DFT results

compound, symmetry, system, method, local magnetic moment on Mo [μB]
W, Im-3m, "solute Mo on the (110) surface, unreconstructed, with the step along [1-11], on the vicinal (5 4 -1) surface with terraces 11.6 Å wide, one Mo per 8.2 Å of step, with Mo as an adatom on the terrace", RPBE on rescaled PBEsol geometries, 0.0